Simulation summary

Task: estimate the DFT (r2SCAN) result for cubic double perovskite Ba2LuBiO6.
Answer: formation enthalpy -2.67 eV/atom

Q: What does DFT (r2SCAN) give for MnFe7N (space group I-4m2)?
A: The formation enthalpy is -0.01 eV/atom.

Task: estimate the DFT (r2SCAN) result for CoFeSe4 (space group P2/m).
Answer: formation enthalpy -0.30 eV/atom

Q: What does r2SCAN+D4 give for Si2H5O(OH) (space group P1)?
A: The formation enthalpy is -0.78 eV/atom.

Q: What does DFT (r2SCAN) give for Cs2YbHgF6 (space group Fm-3m)?
A: The formation enthalpy is -3.01 eV/atom.

Q: What does r2SCAN+U+rVV10 give for Ni3CoO4 (space group Pm-3m)?
A: The formation enthalpy is -1.22 eV/atom.

Q: What does DFT-PBE give for BeMnF4 (space group I-4)?
A: The formation enthalpy is -2.73 eV/atom.

Task: estimate the DFT (r2SCAN) result for NiBe2B2 (space group I4/mmm).
Answer: formation enthalpy 0.28 eV/atom

Task: estimate the r2SCAN+U result for NiFeO3 (space group R-3).
Answer: formation enthalpy -1.27 eV/atom

Q: What does DFT (r2SCAN) give for SrPdSn3 (space group I4mm)?
A: The formation enthalpy is -0.59 eV/atom.

Q: What does DFT (r2SCAN) give for RbYbLuF6 (space group I4mm)?
A: The formation enthalpy is -3.90 eV/atom.

Task: estimate the DFT-PBE result for Ti2Co (space group I4/mcm) (spin-restricted).
Answer: formation enthalpy -0.27 eV/atom

Q: What does r2SCAN+U give for HgGa2CrCl8 (space group P-4)?
A: The formation enthalpy is -1.16 eV/atom.

Task: estimate the DFT-PBE result for copper thiochromite (CuCr2S4) (space group Cm).
Answer: formation enthalpy -0.42 eV/atom

Task: estimate the r2SCAN+U result for Cs2TaVBr6 (space group P-3m1).
Answer: formation enthalpy -1.35 eV/atom

Task: estimate the r2SCAN+rVV10 result for AuInSiSe4 (space group C2/c).
Answer: formation enthalpy -0.41 eV/atom

Q: What does HSEsol give for ordered MgSe0.5S0.5 (space group R-3m)?
A: The formation enthalpy is -1.52 eV/atom.

Q: What does DFT (r2SCAN) give for Li3Co5O10 (space group C2/m)?
A: The formation enthalpy is -1.54 eV/atom.

Q: What does r2SCAN+U+rVV10 give for hexagonal strontium manganite (space group P63/mmc)?
A: The formation enthalpy is -2.57 eV/atom.

Task: estimate the DFT (r2SCAN) result for Cu(NO3)2 (space group P21/c).
Answer: formation enthalpy -0.34 eV/atom
In experiments on Cu(NO3)2 (orthorhombic), the formation enthalpy is -302.9 kJ/mol.

Q: What does r2SCAN+U give for RbCr2F6 (space group C2/m)?
A: The formation enthalpy is -2.97 eV/atom.

Task: estimate the r2SCAN+rVV10 result for ordered Mg0.8Zn0.2S (space group R-3m).
Answer: formation enthalpy -1.49 eV/atom

Task: estimate the DFT (r2SCAN) result for Ba2AgNbO6 (space group Fm-3m).
Answer: formation enthalpy -2.39 eV/atom

Q: What does DFT-PBE give for HfNF (space group P4/nmm)?
A: The formation enthalpy is -2.50 eV/atom.

Task: estimate the r2SCAN+rVV10 result for Sr8Fe2As2Se7 (space group C2/m).
Answer: formation enthalpy -1.88 eV/atom

Q: What does DFT-PBE give for YScSeS (space group P3m1)?
A: The formation enthalpy is -1.76 eV/atom.

Task: estimate the r2SCAN+U+rVV10 result for KMoCl6 (space group C2).
Answer: formation enthalpy -1.25 eV/atom

Q: What does DFT-PBEsol give for Y2Fe3Co (space group P63/mmc)?
A: The formation enthalpy is -0.08 eV/atom.

Q: What does DFT-PBE give for Cu2Sb-type manganese aluminum germanide?
A: The formation enthalpy is -0.19 eV/atom.

Q: What does DFT (r2SCAN) give for Ba5PdCdPb (space group Fmmm)?
A: The formation enthalpy is -0.49 eV/atom.

Q: What does DFT (r2SCAN) give for niobium tetratelluride (NbTe4) (space group P4/mcc)?
A: The formation enthalpy is -0.36 eV/atom.

Task: estimate the DFT-PBE result for TaOs6Ir3 (space group P21/m).
Answer: formation enthalpy -0.23 eV/atom